## ordered Ga₀.₆₂₅Sc₀.₃₇₅N [#156]
PBEsol results
lowest optical phonon at the zone centre (negative if imaginary): 41.62 cm⁻¹
mean electronic relative permittivity: 6.422
long-wavelength refractive index (mean over directions): 2.534
birefringence (extraordinary less ordinary index): -0.013